| compound | system | functional | min. d(Mn–Mn), intracluster [Å] | nearest-neighbor distance to a surface Ag atom [Å] | Q_Bader of the cluster [e] | total Hirshfeld spin moment of the cluster [μ_B] | adhesion energy from a single-point free-cluster reference at the supported geometry (positive if bound) [eV] |
|---|---|---|---|---|---|---|---|
| a 5-atom Mn cluster on Ag(111) | lowest flat-lying form | r2SCAN+rVV10 | 2.69 | 2.69 | 1.78 | 4.5 | 7.91 |